r2SCAN predicts that Sr5Rh2Sb (space group I4/mcm) has a nearest-neighbour Rh–Rh distance of 2.66 Å, a shortest Sr–Rh bond length of 3.13 Å and a shortest Sr–Sb bond length of 3.51 Å. r2SCAN+rVV10 gives rhombohedral LiTlPb2Br6 (space group R3, No. 146) a shortest Li–Br bond length of 2.78 Å, a shortest Pb–Br bond length of 2.97 Å and a shortest Tl–Br bond length of 3.17 Å. r2SCAN predicts that monoclinic CuAu2ZnAl (space group P21/m, No. 11) has a shortest Cu–Zn bond length of 2.53 Å, a shortest Cu–Al bond length of 2.57 Å and a shortest Au–Al bond length of 2.60 Å. r2SCAN gives Na2(O2)Cl (space group C2/m) a nearest-neighbour O–O distance of 1.33 Å, a shortest Na–O bond length of 2.38 Å and a shortest Na–Cl bond length of 2.81 Å. r2SCAN gives CoNiZn2 (space group Cmmm) a shortest Co–Zn bond length of 2.53 Å and a shortest Ni–Zn bond length of 2.53 Å. r2SCAN predicts that SrB12Cl12 (space group P31c) has a nearest-neighbour B–B distance of 1.77 Å, a shortest B–Cl bond length of 1.78 Å and a shortest Sr–Cl bond length of 3.23 Å. r2SCAN+rVV10 gives triclinic C14H10CuI2O5 (space group P-1, No. 2) a shortest H–O bond length of 0.97 Å, a shortest H–C bond length of 1.08 Å, a shortest C–O bond length of 1.26 Å, a nearest-neighbour C–C distance of 1.38 Å, a shortest Cu–O bond length of 1.95 Å and a shortest C–I bond length of 2.10 Å. r2SCAN+rVV10 predicts that triclinic C14H24LiP (space group P-1, No. 2) has a shortest C–H bond length of 1.08 Å, a nearest-neighbour C–C distance of 1.40 Å, a shortest C–P bond length of 1.74 Å and a shortest Li–C bond length of 2.11 Å. r2SCAN gives tetragonal LaPd2Sn2 (space group P4/nmm, No. 129) a shortest Pd–Sn bond length of 2.62 Å and a shortest La–Pd bond length of 3.48 Å. r2SCAN gives orthorhombic V2CrGa (space group Ama2, No. 40) a shortest V–Cr bond length of 2.40 Å, a nearest-neighbour V–V distance of 2.40 Å and a shortest V–Ga bond length of 2.66 Å. r2SCAN+U predicts that triclinic Mo2(PO4)3 (space group P1, No. 1) has a shortest P–O bond length of 1.50 Å and a shortest Mo–O bond length of 1.88 Å. r2SCAN predicts that orthorhombic Sc4CuGa3 (space group Pmm2, No. 25) has a shortest Cu–Ga bond length of 2.57 Å, a nearest-neighbour Ga–Ga distance of 2.61 Å, a shortest Sc–Ga bond length of 2.81 Å and a shortest Sc–Cu bond length of 2.82 Å. r2SCAN gives NP-LaPtSn a shortest Pt–Sn bond length of 2.75 Å and a shortest La–Pt bond length of 3.14 Å. r2SCAN+rVV10 predicts that C14H8Cl2N2O (space group P-1) has a shortest C–H bond length of 1.08 Å, a shortest C–N bond length of 1.30 Å, a shortest C–O bond length of 1.34 Å, a nearest-neighbour C–C distance of 1.38 Å and a shortest C–Cl bond length of 1.73 Å. r2SCAN predicts that tetragonal FeCo4 (space group I4/mmm, No. 139) has a nearest-neighbour Co–Co distance of 2.41 Å and a shortest Fe–Co bond length of 2.44 Å. r2SCAN gives tetragonal La5Zn (space group P4/mmm, No. 123) a shortest La–Zn bond length of 3.24 Å and a nearest-neighbour La–La distance of 3.62 Å.